With r2SCAN+D3(BJ)-ATM, we obtain for neutral Se on the S site (site 2 of 2) in trigonal Sn₃TiS₂Se₆ (space group P3m1, No. 156) (relative to the pure elements, supercell of 36 atoms) (remark: doubtful: it includes the strain energy of another functional's geometry) a formation energy of 0.20 eV.
Calculations on the monoclinic Cd₂MgSTe₂(010) surface (space group Cm, No. 8) (11.0 Å thick film) with HSE yield a theoretical smallest direct gap of 2.629 eV.
With HSE, we obtain for Ag on the Cu site in orthorhombic CuCsS₄ (space group P2₁2₁2₁, No. 19) (25% Ag substitution) a lattice constant a of 5.376 Å, a lattice constant b of 9.136 Å, a lattice constant c of 13.93 Å, a mean distance from the doped site to its 4 nearest neighbours of 2.553 Å and a change in volume per atom of 2.038 %.
With r2SCAN+D3(BJ), we obtain for neutral I on the Ru site in hexagonal ruthenium triiodide (RuI₃) (space group P6₃/mcm, No. 193) (simulation box of 24 atoms) a mean outward shift of the defect site's first shell of neighbours of 0.388 Å and a largest shift of a host atom of 0.472 Å.
Calculations on In on the Ga site in tetragonal GaPd₅P (space group P4/mmm, No. 123) (substituted fraction x = 1/4) with GGA-PBEsol yield a density of states within about 0.4 eV of the Fermi level of 0.186 states/eV per atom.
Calculations on a neutral Te-on-Pb antisite (next to 3 Se and 3 Te) in Pb4SSeTe2 (space group R-3m) (32-atom cell) with r²SCAN yield a theoretical widest gap near the Fermi level of 0.592 eV and a theoretical gap between filled and empty levels of 0.592 eV.
Calculations on a neutral Si vacancy in Fe6CoSi (space group P4/mmm) (32-atom cell, from the pure elements) with GGA-PBEsol yield a formation energy of 3.82 eV.
With GGA-PBEsol, we obtain for the rhombohedral BiKSSe(11-20) surface (space group R3m, No. 160) (6.2 Å thick film) a surface energy of 0.53 J/m².